{"compound": "Zn₃MgSTe₃", "space_group": "Pmm2, #25", "method": "DFT-PBEsol", "average volume per atom [A^3/atom]": 26.7}
{"compound": "Al₂TiSr₃O₉", "space_group": "P-3m1, #164", "method": "rSCAN", "density of states within about 0.4 eV of the Fermi energy [states/eV per atom]": 0.539}
{"compound": "BiNi₆Sb", "space_group": "Cmmm, #65", "method": "PBEsol+DMFT", "max. long-lived d moment (PM state) [μB]": 0.118, "largest instantaneous d-electron local moment [μB]": 0.965, "quasiparticle mass enhancement": 1.513}
{"compound": "Li₄Au₄YCa₃", "space_group": "Cm, #8", "method": "r²SCAN+SOC", "heat of formation [eV/atom]": -0.58}
{"compound": "Li₂Ge", "space_group": "Cmcm, #63", "method": "hybrid DFT (HSE06)", "heat of formation [eV/atom]": -0.31}
{"compound": "RuNiPd₈V₂", "space_group": "C2/m, #12", "system": "+2.4% [010] uniaxial strain, lateral dimensions fixed", "method": "DFT-PBEsol", "remark": "without LO-TO splitting", "top zone-centre optical mode [cm-1]": 240}
{"compound": "SnRb₂F₂Cl₄", "space_group": "C2/m, #12", "method": "PET-MAD-S 1.6 (machine-learned potential)", "softest optical mode frequency at q = 0 (negative if unstable) [cm-1]": -42.37}
{"compound": "Cd4PbSTe4", "space_group": "R3m", "method": "PET-OMAD-S (machine-learned potential)", "softest optical mode frequency at q = 0 (negative if unstable) [cm-1]": 10.12}